Simulation summary

Crystal; Symmetry; Case; experiment; Functional; Remark; Result
Sc2RuIr; Fm-3m; -; -; DFT (PBEsol); without LO-TO splitting; maximum zone-center phonon frequency (no LO-TO splitting) 280 cm^-1
zincblende scandium nitride; -; -; -; r2SCAN meta-GGA; -; ω_max(Γ) of the simulation cell 619.4 cm^-1
SrCO3; R3m; -; SrCO3 (strontianite (aragonite type), Pnma): shear modulus 32 GPa (single crystal, 298 K, from single-crystal stiffnesses, Brillouin spectroscopy); DFT (PBEsol); -; "direction-averaged hole mass m_h (harmonic mean) 1.789 mₑ; arithmetic mean of the Voigt and Reuss shear moduli 31.69 GPa; polycrystalline Young's modulus (Hill) 79.96 GPa; single-crystal elastic constant C11 151.5 GPa; single-crystal elastic constant C12 46.73 GPa"
CuGe2As3; Imm2; -; -; DFT (PBEsol); -; formation energy -0.01 eV per atom
TaMoSi2P2; P4mm; -; -; PET-OMAD-S (machine-learned potential); -; formation energy -0.61 eV per atom
ZrTaMo2; Fm-3m; -; -; M06-SX; -; V/N 17.7 A^3/atom
ordered W0.5Mo0.5Pt2; P4/mmm; +1.6% axial strain in the [001] direction; -; OFR2; -; "average DOS within approximately ±0.2 eV of the Fermi level 0.669 states/eV per atom; uniaxial stress (tension positive) 4.772 GPa"
TiNb2Ru3; P4/mmm; -; -; BEEF-vdW; -; formation energy -0.39 eV per atom
BaCa3Se4; P4/mmm; -; -; AM05; -; lowest ω_opt(Γ) (< 0 if imaginary) 45.94 cm^-1
Ga3NAs2; I-4m2; +1% biaxial strain in the (001) plane; -; r2SCAN meta-GGA; -; "lattice constant a 3.792 angstrom; c 15.53 angstrom; mass density 5.550 g/cm^3; ⟨d_NN⟩ 2.257 angstrom; d_min(Ga–first shell) 2.117 angstrom; lattice strain Δd/d_0 of the (001) planes -0.954 %"
Pt5Ga; C2/m; -; -; r2SCAN meta-GGA; -; "mass density 19.14 g/cm^3; ⟨d_NN⟩ 2.680 angstrom; lattice constant a 11.98 angstrom; lattice parameter b 2.822 angstrom; c 5.553 angstrom; cell angle beta (conventional cell) 105.1 °"
Ba3BeN2S; P4/mmm; -; -; DFT (PBEsol); -; computed energy gap 0.17 eV
RbPbTlBr6; P312; -; -; HSE06 hybrid DFT; -; V/N 41.5 A^3/atom
GaAl3P3N; Pmm2; -; -; WC; -; computed smallest valence-to-conduction band gap at the same k-point 0.874 eV
Si3Ge2Sn; I-4m2; -3.6% uniaxial strain along [001], other dimensions held; -; r2SCAN meta-GGA; -; "elastic strain energy 12.93 meV/atom; uniaxial stress (tension positive) -4.909 GPa"
Cd5SSe3Te; R3m; uniaxial ε_[11-20] = +2.4%, ε_⊥ = 0; -; Stillinger-Weber (force field); without LO-TO splitting; maximum zone-center phonon frequency (no LO-TO splitting) 345 cm^-1